First-principles data

We ran DFT-HSE06 on Al4NAs3 (space group Amm2, no. 38) (biaxial ε∥ = +3%, (010) plane) (remark: without LO-TO splitting) and found that its ω_max(Γ) is 562 cm-1.